Task: estimate the GGA-PBEsol result for Na2LaScSeS3 [Pm].
Answer: volume 23.0 Å³ per atom

Task: estimate the LDA result for Li3ClI2 [Imm2].
Answer: volume 26.1 Å³ per atom

Task: estimate the r²SCAN result for ordered Mg0.2Cd0.4Hg0.4Te [R3m] ((0001) in-plane biaxial strain of +2%, no out-of-plane cell relaxation).
Answer: calculated smallest direct gap 0.335 eV

Task: estimate the LDA result for Al4Ga2Sb5As [R3].
Answer: formation energy -0.19 eV per atom

Task: estimate the BLYP result for ordered Hf0.5Zr0.5O2 [I4_1/a].
Answer: volume 11.9 Å³ per atom

Task: estimate the PET-OMat-S (machine-learned potential) result for silver zinc aluminum telluride (AgZn2AlTe4) [I-42m].
Answer: shear modulus (Hill average) 18.33 GPa, Young's modulus (Hill average) 47.98 GPa, elastic constant C11 58.03 GPa, elastic constant C12 34.26 GPa, elastic constant C13 34.04 GPa and elastic constant C33 56.01 GPa

Task: estimate the GGA-PBEsol result for MoV2C2 [R-3m].
Answer: formation energy -0.34 eV per atom

Q: What does GGA-PBEsol give for Zn3SeS2 [Cc]?
A: The density is 4.647 g/cm³, the mean distance to the nearest neighbour is 2.337 Å, the lattice constant a is 6.672 Å, the lattice constant b is 11.56 Å, the lattice constant c is 6.669 Å and the β of the conventional cell is 109.4 °.

Q: What does optB88-vdW give for yttrium silver antimonide (YAg5Sb) [P4/mmm] (remark: doubtful: it includes the strain energy of another functional's geometry)?
A: The formation energy is 0.05 eV per atom.

Task: estimate the TPSS result for Nb2Mo2V3CrC4 [I4mm] (remark: doubtful: it includes the strain energy of another functional's geometry).
Answer: energy of mixing from NbMoCr2C2 and NbMoV2C2 in the P4mm structure -14.04 meV/atom

Task: estimate the GAM result for NaCaAt3 [P6_3/mmc] (under 3 GPa).
Answer: lowest optical phonon at the zone centre (negative if imaginary) -68.32 cm⁻¹, mean electronic relative permittivity 4.355, long-wavelength refractive index (mean over directions) 2.087 and birefringence (extraordinary less ordinary index) -0.075

Task: estimate the vdW-DF-C09 result for zinc-blende GaSb [F-43m].
Answer: volume 29.3 Å³ per atom

Task: estimate the GGA-PBEsol result for magnesium cadmium zinc sulfide (MgCd2Zn3S6) [Pmm2].
Answer: volume 21.5 Å³ per atom

Task: estimate the PET-OMat-S (machine-learned potential) result for In7Sn2 intermetallic [P-31m] ((11-20) in-plane biaxial strain of +1.6%, no out-of-plane cell relaxation).
Answer: lowest optical phonon at the zone centre (negative if imaginary) 16.61 cm⁻¹

Q: What does LDA give for defect chalcopyrite ZnGa2Se4 [I-4]?
A: The formation energy is -0.60 eV per atom.

Q: What does r²SCAN give for ordered In0.5Al0.5P0.75Sb0.25 [R3m] ((11-20) in-plane biaxial strain of +2%, no out-of-plane cell relaxation)?
A: The lowest optical phonon at the zone centre (negative if imaginary) is 46.99 cm⁻¹.

Task: estimate the r2SCAN+rVV10 result for BiSb3SeTe5 [Cm].
Answer: volume 32.5 Å³ per atom

Q: What does SCAN+rVV10 give for Sb2O2S [P2_1/m]?
A: The volume is 21.2 Å³ per atom.

Q: What does MACE-MPA-0 (machine-learned potential) give for lead cadmium selenide (Pb6CdSe7) [I4/mmm]?
A: The volume is 29.4 Å³ per atom.

Q: What does GGA-PBEsol give for cadmium aluminum telluride (Cd3Al2Te6) [R3]?
A: The bulk modulus is 28 GPa.

Q: What does PET-OMat-S (machine-learned potential) give for half-Heusler TiPtGe (-1% strain applied along the [001] axis)?
A: The energy relative to the unstrained cell is 0.599 meV/atom and the uniaxial stress, positive in tension is -1.042 GPa.

Q: What does PBEsol on HSE06 bands+SOC give for InGa2AlP4 [P-42m]?
A: The electron mobility at 300 K (mean over directions) is 329.6 cm²/(V s), the electron mobility at 300 K (in the basal plane) is 362.8 cm²/(V s), the electron mobility at 300 K (along c) is 263.4 cm²/(V s), the hole mobility at 300 K (mean over directions) is 167.0 cm²/(V s), the hole mobility at 300 K (in the basal plane) is 157.8 cm²/(V s) and the hole mobility at 300 K (along c) is 185.5 cm²/(V s).

Q: What does PET-OMat-S (machine-learned potential) give for LiSeSbS [Pm] (+3% shear strain between [001] and [010])?
A: The energy relative to the unstrained cell is 0.769 meV/atom and the shear stress is 0.357 GPa.

Q: What does r²SCAN give for ordered AlP0.2Sb0.8 [Imm2]?
A: The volume is 27.4 Å³ per atom.

Task: estimate the PBEsol on HSE06 bands+SOC result for YSH [P-6m2] ((11-20) plane strained biaxially by +1.6%).
Answer: electron mobility at 300 K (mean over directions) 220.2 cm²/(V s), electron mobility at 300 K (in the strained plane, on average) 196.9 cm²/(V s), electron mobility at 300 K (normal to the strained plane) 267.0 cm²/(V s), hole mobility at 300 K (mean over directions) 254.8 cm²/(V s), hole mobility at 300 K (in the strained plane, on average) 218.3 cm²/(V s) and hole mobility at 300 K (normal to the strained plane) 327.9 cm²/(V s)

Q: What does r2SCANh give for ordered AlP0.5As0.5 [P3m1] ((0001) plane strained biaxially by +1.2%)?
A: The calculated band gap is 2.54 eV.

Q: What does GGA-PBEsol give for Mg5InGa [P4/mmm]?
A: The formation energy is -0.06 eV per atom.

Task: estimate the GGA-PBEsol result for ordered Cs0.5Rb0.5GaS2 [C2].
Answer: volume 29.2 Å³ per atom

Q: What does r²SCAN give for Cd2HgS2Te [Imm2]?
A: The hole mass (harmonic mean over directions) is 0.155 m_e.

Task: estimate the PBEsol+DMFT result for strontium copper oxide (Sr2CuO3) [Immm] ((001) in-plane biaxial strain of +2.4%, no out-of-plane cell relaxation).
Answer: largest lasting moment of a d shell in the paramagnet 0.118 μB, largest instantaneous moment of a d shell 0.752 μB and mass enhancement of the quasiparticles 1.516

Task: estimate the optB88-vdW result for TiMo2Co intermetallic [Imm2].
Answer: net magnetic moment 0.30 μB per atom

Q: What does r²SCAN give for InGa2Bi3 intermetallic [I-4m2] (at the lattice parameters of InGa2Sb3)?
A: The mean distance to the nearest neighbour is 2.696 Å and the mean distance from the Bi site to its 4 nearest neighbours is 2.719 Å.